Simulation summary

| crystal | system | functional | remark | result |
|---|---|---|---|---|
| amorphous Al$_{2}$O$_{3}$ surface bearing 7.2 OH groups per nm² | reaction O-H* + MoO2(acac)2 → O-MoO2(acac)* + Hacac (MoO2(acac)2 = bis(acetylacetonato)dioxomolybdenum) at a full inhibitor layer of aniline (bound by aniline + OH* → C6H6N* + H2O; 4.5 per nm²), less one molecule per cell,, 1.11 nm² of surface per supercell | optB88-vdW//r²SCAN+rVV10 | not checked against measurements; a higher saddle may lie on the way; one patch of a glass that a learned potential made; the slab has a lower form; the top may be a constrained point on the way into the layer | transition-state energy (relative to the separated reactants) 2.58 eV |
| methylated amorphous SiO2 (a model of SiOCH), with 2.8 Si-CH3 and 1.4 OH per nm², carrying the product of O-H* + Mo(MeCp)(CO)2(NO) → O-Mo(CO)2(NO)* + MeCpH | reaction Mo(CO)2(NO)* + H2 → MoH(CO)2(NO)* + H* (with that H on an atom that held the fragment), 1.45 nm² cell, gas at 10 Pa | transition-state theory on HSE06-D3(BJ)//r²SCAN+rVV10 | not checked against measurements; one patch of a glass that a learned potential made; the slab may have a lower form; with estimated vibrations | log10 of the rate constant of the reaction from the adsorbed state in s⁻¹ (250 °C) 4.1 |
| clean (111) surface of copper | reaction CoCp(CO)2 → Co(C5H5)(CO)* + CO* (CoCp(CO)2 = dicarbonyl(cyclopentadienyl)cobalt) at a full inhibitor layer of acetylacetone (enol) (bound by Hacac → C5H7O2* + ½ H2; 2.7 per nm²), less one molecule per cell,, supercell area 1.48 nm², p$_{gas}$ = 10 Pa | transition-state theory on optB88-vdW//r²SCAN+rVV10 | not checked against measurements; an unconfirmed saddle; the inhibitors move aside, over an unknown barrier; the product can fall back, so it assumes a further step that takes 1 s; with estimated vibrations | log10 of the net rate per site in s⁻¹, ignoring competing reactions (150 °C) -1.2; log10 of the net rate per site in s⁻¹, ignoring competing reactions (250 °C) -3.5; log10 of the net rate per site in s⁻¹, ignoring competing reactions (350 °C) -5.0 |
| amorphous HfO2 with 6.7 OH per nm², carrying the product of O-H* + MoO2Br2 → O-MoO2Br* + HBr | reaction MoO2Br* + H2 → MoHOBr(OH)*, 1.19 nm² cell | ωB97M-V//r²SCAN+rVV10 | not checked against measurements; one patch of a glass that a learned potential made | activation barrier (from the adsorbed state) 1.55 eV; transition-state energy (relative to the separated reactants) 1.40 eV; reaction energy (from the separated reactants to the adsorbed products) 0.31 eV |
| θ-TaN(0001) bearing a full NH overlayer in the N sites of the following layer | reaction N-H* + Hf(NMe2)4 → N-Hf(NMe2)3* + HNMe2 (Hf(NMe2)4 = tetrakis(dimethylamido)hafnium), supercell area 0.89 nm², p$_{gas}$ = 10 Pa | transition-state theory on optB88-vdW//r²SCAN+rVV10 | r2SCAN+rVV10 missed its lab check on sticking probabilities; crowded by its periodic images; its electronic state is in doubt | log10 of the reaction probability per collision (250 °C) -9.6 |
| bare TiN(100) | bis(ethylcyclopentadienyl)ruthenium adsorbed on a full inhibitor layer of pentanenitrile (bound by BuCN → C5H8N* + ½ H2; 2.8 per nm²), 1.78 nm² cell | transition-state theory on rev-vdW-DF2//r²SCAN+rVV10 | not checked against measurements; with estimated vibrations | Arrhenius activation energy of molecular desorption (250 °C) 0.66 eV; log10 of the rate constant of molecular desorption in s⁻¹ (150 °C) 10.4; log10 of the rate constant of molecular desorption in s⁻¹ (250 °C) 11.9; log10 of the rate constant of molecular desorption in s⁻¹ (350 °C) 12.9 |
| hydroxylated m-ZrO$_{2}$(-111) slab carrying 4.5 bridging OH per nm² | reaction Mo(cht)(CO)3 → Mo(cht)(CO)2* + CO (Mo(cht)(CO)3 = tricarbonyl(cycloheptatriene)molybdenum), supercell area 1.33 nm², p$_{gas}$ = 10 Pa | transition-state theory on r²SCAN+rVV10 | this method missed its lab check on sticking probabilities; a lower, reacted state exists; includes a rearrangement of the surface; the saddle may be that of another motion; with estimated vibrations | log10 of the net rate per site in s⁻¹, ignoring competing reactions (150 °C) -12.4; log10 of the net rate per site in s⁻¹, ignoring competing reactions (250 °C) -10.4; log10 of the net rate per site in s⁻¹, ignoring competing reactions (350 °C) -9.1; log10 of the net rate per site in s⁻¹, ignoring competing reactions (450 °C) -8.1 |
| uncovered WC(0001) terminated by W | reaction Ru(tmm)(CO)3 → C7H5O3Ru* + H* (by C-H scission; Ru(tmm)(CO)3 = tricarbonyl(trimethylenemethane)ruthenium) at a full inhibitor layer of aniline (bound by aniline → C6H6N* + ½ H2; 3.4 per nm²), less one molecule per cell,, supercell area 0.88 nm², p$_{gas}$ = 10 Pa | transition-state theory on r²SCAN+rVV10 | not checked against measurements; the layer has a lower form; with estimated vibrations | Arrhenius activation energy of the reaction from the adsorbed state (250 °C) 0.31 eV; log10 of the prefactor of the reaction from the adsorbed state in s⁻¹ (250 °C) 13.4; log10 of the rate constant of the reaction from the adsorbed state in s⁻¹ (250 °C) 10.4; log10 of the reverse rate constant in s⁻¹ (250 °C) 2.0; log10 of the reaction probability per collision (250 °C) 0.0 |